Calculations on the reaction Si-H* + Ru(C6H6)(chd) → Si-Ru(chd)(C6H6·H)* (Ru(C6H6)(chd) = (benzene)(1,3-cyclohexadiene)ruthenium) on H-passivated Si(100)-2×1 with each dimer atom bonded to one H (1.18 nm² cell, gas at 10 Pa) with transition-state theory on r2SCAN+rVV10 (remark: this method missed its lab check on sticking probabilities; a higher saddle may lie on the way; a lower path may exist; an unconfirmed saddle; the product can fall back, so it assumes a further step that takes 1 s) yield a log₁₀ of the net reaction rate per surface site (s⁻¹) at 150 °C, side reactions ignored of -10.0, a log₁₀ of the net reaction rate per surface site (s⁻¹) at 250 °C, side reactions ignored of -11.0, a log₁₀ of the net reaction rate per surface site (s⁻¹) at 350 °C, side reactions ignored of -11.6 and a log₁₀ of the net reaction rate per surface site (s⁻¹) at 450 °C, side reactions ignored of -12.1.
Calculations on the reaction RuCp2 → C10H9Ru* + H* (by C-H scission; RuCp2 = bis(cyclopentadienyl)ruthenium) at a full inhibitor layer of acetylacetone (enol) (bound by Hacac → C5H7O2* + ½ H2; 2.7 per nm²) on Cu(111) (clean surface) (1.48 nm² cell, gas at 10 Pa) with transition-state theory on optB88-vdW//r2SCAN+rVV10 (remark: not checked against measurements; assumes that the H is carried off; the inhibitors move aside, over an unknown barrier; with estimated vibrations) yield a log₁₀ of the net reaction rate per surface site (s⁻¹) at 150 °C, side reactions ignored of -11.0, a log₁₀ of the net reaction rate per surface site (s⁻¹) at 250 °C, side reactions ignored of -8.8 and a log₁₀ of the net reaction rate per surface site (s⁻¹) at 350 °C, side reactions ignored of -7.3.
Calculations on the reaction Ru(CO)3(tmm·H)* + H2 → Ru(CO)2(tmm·H)(H2)* + CO on hydroxylated monoclinic ZrO2(-111), with 4.5 bridging OH per nm², carrying the product of O-H* + Ru(tmm)(CO)3 → O-Ru(CO)3(tmm·H)* (1.33 nm² cell, gas at 10 Pa) with transition-state theory on optB88-vdW//r2SCAN+rVV10 (remark: not checked against measurements; a lower path may exist; the ligand could probably leave far faster unaided) yield a log₁₀ of the net reaction rate per surface site (s⁻¹) at 150 °C, side reactions ignored of -7.0, a log₁₀ of the net reaction rate per surface site (s⁻¹) at 250 °C, side reactions ignored of -4.5, a log₁₀ of the net reaction rate per surface site (s⁻¹) at 350 °C, side reactions ignored of -2.8 and a log₁₀ of the net reaction rate per surface site (s⁻¹) at 450 °C, side reactions ignored of -1.7.
With transition-state theory on optB88-vdW//r2SCAN+rVV10, we obtain for the reaction [C6H5N]H* + MoCl5 → [C6H5N]MoCl4* + HCl at a full inhibitor layer of aniline (bound by aniline → C6H6N* + ½ H2; 2.6 per nm²) on Mo(110) (clean surface) (1.54 nm² cell, gas at 10 Pa) (remark: not checked against measurements; each molecule is taken to wait as the bound ion; the adsorbed precursor is ionized, so this holds only at about one per cell; with estimated vibrations) a log₁₀ of the net reaction rate per surface site (s⁻¹) at 250 °C, side reactions ignored of -2.3, a log₁₀ of the net reaction rate per surface site (s⁻¹) at 400 °C, side reactions ignored of 0.9 and a log₁₀ of the net reaction rate per surface site (s⁻¹) at 550 °C, side reactions ignored of 2.0.
Calculations on the reaction O-H* + AlMe3 → O-AlMe2* + CH4 (AlMe3 = trimethylaluminium) at a full inhibitor layer of aniline (bound by aniline + OH* → C6H6N* + H2O; 4.5 per nm²), less one molecule per cell, on amorphous Al2O3 with 7.2 OH per nm² (1.11 nm² cell, gas at 10 Pa) with transition-state theory on HSE06-D3(BJ)//r2SCAN+rVV10 (remark: not checked against measurements; one patch of a glass that a learned potential made; the slab has a lower form; with estimated vibrations) yield a log₁₀ of the net reaction rate per surface site (s⁻¹) at 150 °C, side reactions ignored of -4.0, a log₁₀ of the net reaction rate per surface site (s⁻¹) at 250 °C, side reactions ignored of -3.7 and a log₁₀ of the net reaction rate per surface site (s⁻¹) at 350 °C, side reactions ignored of -3.5.
With transition-state theory on ωB97M-V//r2SCAN+rVV10, we obtain for the reaction [C6H6N]* + Ru(tmm)(CO)3 → [C6H6N]Ru(tmm)(CO)2* + CO (Ru(tmm)(CO)3 = tricarbonyl(trimethylenemethane)ruthenium) at a full inhibitor layer of aniline (bound by aniline + OH* → C6H6N* + H2O; 3.9 per nm²) on amorphous Ta2O5 with 4.7 OH per 100 Å² of surface (1.27 nm² cell, gas at 10 Pa) (remark: not checked against measurements; one patch of a glass that a learned potential made; the slab has a lower form; with estimated vibrations) a log₁₀ of the net reaction rate per surface site (s⁻¹) at 150 °C, side reactions ignored of -18.8, a log₁₀ of the net reaction rate per surface site (s⁻¹) at 250 °C, side reactions ignored of -15.4 and a log₁₀ of the net reaction rate per surface site (s⁻¹) at 350 °C, side reactions ignored of -13.0.
Calculations on the reaction [CH3O]* + Ru(EtCp)(dmpd) → dmpd* + [CH3O]Ru(EtCp) (Ru(EtCp)(dmpd) = (2,4-dimethylpentadienyl)(ethylcyclopentadienyl)ruthenium) at a full inhibitor layer of trimethoxy(propyl)silane (bound by Si(nPr)(OMe)3 → SiC5H13O2* + CH3O*; 1.7 per nm²) on clean (100)-oriented TiN surface (1.78 nm² cell, gas at 10 Pa) with transition-state theory on r2SCAN+rVV10 (remark: not checked against measurements; from a constrained structure, not a true saddle; its electronic state is in doubt; the final products' energy is unknown; with estimated vibrations) yield a log₁₀ of the net reaction rate per surface site (s⁻¹) at 150 °C, side reactions ignored of -54.5, a log₁₀ of the net reaction rate per surface site (s⁻¹) at 250 °C, side reactions ignored of -44.4 and a log₁₀ of the net reaction rate per surface site (s⁻¹) at 350 °C, side reactions ignored of -37.5.
Calculations on the reaction Hf(NMe2)4 → C8H23HfN4* + H* (by C-H scission; Hf(NMe2)4 = tetrakis(dimethylamido)hafnium) at a full inhibitor layer of methanethiol (bound by MeSH → CH3S* + ½ H2; 6.3 per nm²), less one molecule per cell, on Ru(0001) (clean surface) (1.57 nm² cell, gas at 10 Pa) with transition-state theory on r2SCAN+rVV10 (remark: not checked against measurements; assumes that the H is carried off; the inhibitors move aside, over an unknown barrier; with estimated vibrations) yield a log₁₀ of the net reaction rate per surface site (s⁻¹) at 150 °C, side reactions ignored of -6.3, a log₁₀ of the net reaction rate per surface site (s⁻¹) at 250 °C, side reactions ignored of -6.3 and a log₁₀ of the net reaction rate per surface site (s⁻¹) at 350 °C, side reactions ignored of -6.4.
With transition-state theory on r2SCAN+rVV10, we obtain for the reaction N-H* + CoCp2 → N-Co(C5H5)* + CpH (CoCp2 = bis(cyclopentadienyl)cobalt) on amorphous Si3N4 film surface with NH2 and NH site densities of 4.3 and 4.3 nm⁻², respectively (1.16 nm² cell, gas at 10 Pa) (remark: this method missed its lab check on sticking probabilities; a lower path may exist; a spin crossing wasn't calculated; its edge-sharing tetrahedra may be unusually reactive; its electronic state is in doubt; one patch of a glass that a learned potential made; the slab has a lower form) a log₁₀ of the net reaction rate per surface site (s⁻¹) at 150 °C, side reactions ignored of -10.4, a log₁₀ of the net reaction rate per surface site (s⁻¹) at 250 °C, side reactions ignored of -8.1, a log₁₀ of the net reaction rate per surface site (s⁻¹) at 350 °C, side reactions ignored of -7.0 and a log₁₀ of the net reaction rate per surface site (s⁻¹) at 450 °C, side reactions ignored of -6.1.
Calculations on the reaction Hf(NMe2)4 → C8H23HfN4* + H* (by C-H scission; Hf(NMe2)4 = tetrakis(dimethylamido)hafnium) at a full inhibitor layer of hexafluoroacetylacetone (enol) (bound by Hhfac → C5HO2F6* + ½ H2; 2.0 per nm²), less one molecule per cell, on W(110) (clean surface) (1.48 nm² cell, gas at 10 Pa) with transition-state theory on r2SCAN+rVV10 (remark: not checked against measurements; with estimated vibrations) yield a log₁₀ of the net reaction rate per surface site (s⁻¹) at 150 °C, side reactions ignored of 4.1, a log₁₀ of the net reaction rate per surface site (s⁻¹) at 250 °C, side reactions ignored of 4.0 and a log₁₀ of the net reaction rate per surface site (s⁻¹) at 350 °C, side reactions ignored of 3.2.
With transition-state theory on r2SCAN+rVV10, we obtain for the reaction [C6H15O3Si]* + MoO2Cl2 → Cl* + [C6H15O3Si]MoO2Cl* at a full inhibitor layer of trimethoxy(propyl)silane (bound by Si(nPr)(OMe)3 → SiC6H15O3* + ½ H2; 1.8 per nm²) on bare Pt(111) (1.67 nm² cell, gas at 10 Pa) (remark: not checked against measurements; from a constrained structure, not a true saddle; the product can fall back, so it assumes a further step that takes 1 s; the top may be a constrained point on the way into the layer; with estimated vibrations) a log₁₀ of the net reaction rate per surface site (s⁻¹) at 250 °C, side reactions ignored of -2.4, a log₁₀ of the net reaction rate per surface site (s⁻¹) at 400 °C, side reactions ignored of -4.8 and a log₁₀ of the net reaction rate per surface site (s⁻¹) at 550 °C, side reactions ignored of -6.2.
With transition-state theory on r2SCAN+rVV10, we obtain for the reaction Si-H* + aniline → Si-NHPh* + H2 on 4H-SiC(0001), with one H on each top Si atom (0.98 nm² cell, gas at 10 Pa) (remark: this method missed its lab check on sticking probabilities; on the hexagonally stacked one of this polytype's two terraces) a log₁₀ of the net reaction rate per surface site (s⁻¹) at 150 °C, side reactions ignored of -19.6, a log₁₀ of the net reaction rate per surface site (s⁻¹) at 250 °C, side reactions ignored of -16.1, a log₁₀ of the net reaction rate per surface site (s⁻¹) at 350 °C, side reactions ignored of -13.6 and a log₁₀ of the net reaction rate per surface site (s⁻¹) at 450 °C, side reactions ignored of -11.8.